Task: estimate the r²SCAN+rVV10 result for single Pd atom on unsupported graphene with a six-carbon pore, one hexagon in size, whose 6 pore-edge atoms are substituted by N (at the site where it adsorbs) (remark: the spin state depends on the k-mesh).
Answer: Hirshfeld moment of Pd 0.80 μB and net spin moment 1.03 μB

Q: What does r²SCAN+rVV10 give for Pd single atom on free-standing 1H-phase MoS2 monolayer with one Re dopant occupying one Mo site (at the site where it adsorbs) (remark: the spin state depends on the k-mesh)?
A: The Hirshfeld moment of Pd is 0.01 μB and the net spin moment is 1 μB.